First-principles data

Formula  Symmetry  Case  Functional  Remark  Formation energy [eV/atom]  measured
ZrSi2N3  P-3m1  -  PET-OMat-S (machine-learned potential)  -  -0.6  -
Sn2CuIn  P-6m2  -  PET-OMAD-S (machine-learned potential)  -  0.1  -
BGaPSb  #156  -  DFT-LDA  -  0.0  -
LuO₈V₂Y  #119  -  GGA-PBEsol  -  -3.1  -
BCNbV  #160  -  GGA-PBEsol  -  -0.5  -
SiTiN2  R-3m  -  GGA-PBEsol  -  -1.2  -
As₂In₃Sb  #119  -  PET-OMAD-S (machine-learned potential)  -  -0.1  -
CTaTi  #156  -  r²SCAN  -  -0.7  -
PdS  #131  -  PET-MAD-S 1.6 (machine-learned potential)  -  -0.5  PdS (P42/m): formation enthalpy = -18 kcal/mol (298 K)
Cd₂MgS₃  #119  -  PET-MAD-S 1.6 (machine-learned potential)  -  -1.1  -
AlCWZr  #186  -  GGA-PBE  -  -0.4  -
LaNi2P2  I4/mmm  -  r²SCAN  doubtful: it includes the strain energy of another functional's geometry  -1.1  -
B₆MoNb₂  #166  -  PET-OMAD-S (machine-learned potential)  -  -0.6  -
ordered Sc₀.₅In₀.₅N  #123  1/1 superlattice  PET-OMat-S (machine-learned potential)  -  -0.8  -
half-Heusler LiInGe  F-43m  -  SCAN  -  -0.3  -
CdCl₄Tl₂  #139  -  r²SCAN  -  -1.2  -